1. YMgFe4 (space group F-43m): r²SCAN absorption cross section per unit volume of a small sphere in water from 400 to 700 nm 19 μm²/μm³, absorption cross section per unit volume of a small sphere in water from 700 to 1350 nm 5.1 μm²/μm³
2. tetragonal Ba2ZnAl4Ge3 (space group P-4m2): r²SCAN mean Ba Bader volume 26.1 Å³, mean Zn Bader volume 22.8 Å³, mean Al Bader volume 14.1 Å³, mean Ge Bader volume 31.9 Å³
3. orthorhombic Cu2Ge (space group Pnma): r²SCAN absorptive part of the interband relative permittivity at 0.5 eV 94, absorptive part of the interband relative permittivity at 0.75 eV 76, absorptive part of the interband relative permittivity at 1 eV 58, absorptive part of the interband relative permittivity at 1.25 eV 36, absorptive part of the interband relative permittivity at 1.5 eV 27, absorptive part of the interband relative permittivity at 2 eV 13
4. tetragonal AgPuSe2 (space group P-42_1m): r2SCAN+rVV10 shifted to the HSE06 gap n(E ⊥ c) at 589 nm 3.53, refractive index n in the crystallographic c direction at λ = 589 nm 3.63
5. tetragonal TiMoN (space group P4/nmm): r²SCAN Re εr at 633 nm wavelength 5.6, imaginary part of the dielectric constant at a wavelength of 633 nm 29
6. monoclinic C9H3N3 (space group P2_1): r2SCAN+rVV10 heat of formation 0.27 eV per atom
7. orthorhombic NbV2C (space group Cmcm): r²SCAN mean Nb Bader volume 15.1 Å³, mean V Bader volume 10.6 Å³, mean C Bader volume 11.0 Å³
8. monoclinic FrLiBeF4 (space group P2_1/c): r²SCAN principal EFG component Vzz at the Be site -0.013 ×10²¹ V/m², ηQ(Be) 0.90, Be quadrupolar coupling magnitude 0.016 MHz, highest NQR transition frequency for Be 0.009 MHz
9. MgZnGa6 (space group P4/mmm): r²SCAN DOS at the Fermi level 0.27 per eV per atom
10. hexagonal TaTe2 (space group P-6m2): r2SCAN+rVV10 N(EF) including spin-orbit coupling 0.58 per eV per atom
11. orthorhombic CuClF (space group Pmmn): r2SCAN+U+rVV10 principal EFG component Vzz at the Cu site -19.9 ×10²¹ V/m², ηQ(Cu) 0.09, Cu quadrupolar coupling magnitude 106 MHz, highest NQR transition frequency for Cu 52.9 MHz, principal EFG component Vzz at the Cl site -14.2 ×10²¹ V/m², ηQ(Cl) 0.28
12. monoclinic Ti2CoRhAs2 (space group Pm): r²SCAN elastic stiffness C11 279 GPa, elastic stiffness C12 123 GPa, elastic stiffness C13 115 GPa, elastic stiffness C22 275 GPa, elastic stiffness C23 115 GPa, elastic stiffness C33 290 GPa
13. tetragonal MgGaAl2 (space group P4/mmm): r²SCAN G 34.1 GPa, modulus of elasticity in tension 87.6 GPa, ν 0.28, density ρ 3.57 g/cm^3, B 67.5 GPa, AU 0.02
14. tetragonal Ca2Ir3AgSn4 (space group P-4m2): r²SCAN Re εr at 633 nm wavelength -7.2, imaginary part of the dielectric constant at a wavelength of 633 nm 9.2
15. cubic RuRhZnSi (space group F-43m): r²SCAN absorptive part of the interband relative permittivity at 3 eV 13, absorptive part of the interband relative permittivity at 5 eV 7.2
16. Ba2BiSbTe5 (space group Cmc21): r2SCAN+rVV10 heat of formation -1.00 eV per atom
17. rhombohedral Ba2Pb(AsO4)2 (space group R-3m): HSE06 calculated band-gap energy 5.34 eV
18. monoclinic BaPdPtBi2 (space group P2_1/m): r2SCAN+rVV10 worst-axis ρ0λ 43.9 ×10⁻¹⁶ Ω m²
19. tetragonal MgMoPd6 (space group P4/mmm): r²SCAN (remark: metallic, and in good metals electrons carry most of the heat) Wiedemann–Franz estimate of κe at room temperature 23 W m-1 K-1, bulk modulus divided by modulus of rigidity 2.11, longitudinal sound velocity 5.23 km s⁻¹, transverse wave speed cT 2.82 km s⁻¹, average sound velocity 3.15 km s⁻¹, ΘD 380 K, lower limit of lattice thermal conductivity 1.0 W m-1 K-1
20. Mg2NiRuSb2 (space group Ibam): r²SCAN mean Bader charge on magnesium atoms 1.59 e, mean Bader charge on nickel atoms -0.52 e, mean Bader charge on ruthenium atoms -1.05 e, mean Bader charge on antimony atoms -0.81 e
21. rhombohedral La6O8Se (space group R-3): r²SCAN heat of formation -3.51 eV per atom
22. Ni3AuC (space group Pm-3m): r²SCAN absorption cross section per unit volume of a small sphere in water from 400 to 700 nm 21 μm²/μm³, absorption cross section per unit volume of a small sphere in water from 700 to 1350 nm 5.7 μm²/μm³
23. CuClF2 (space group P-1): r2SCAN+rVV10 shifted to the HSE06 gap optical absorption edge at 1 μm⁻¹ (direct transitions only) 3.54 eV, calculated onset–gap separation (E_onset − E_gap) 0.53 eV, optical absorption edge at 10 μm⁻¹ (direct transitions only) 3.90 eV, 589 nm absorption coefficient due to k-conserving transitions 0.00 per μm, theoretical maximum power conversion efficiency of a 0.5 μm thick solar cell from direct absorption 2.3 %
24. wurtzite MgTe: GW (G0W0 from r2SCAN) calculated min. direct gap 4.14 eV, quasi-particle pole strength at the valence band top 0.79, quasiparticle residue at the bottom of the conduction band 0.81, calculated band gap including spin-orbit coupling 3.88 eV, calculated lowest direct bandgap including spin-orbit interaction 3.88 eV; vs experimental value: band gap = 3.49 eV (β, wurtzite, direct)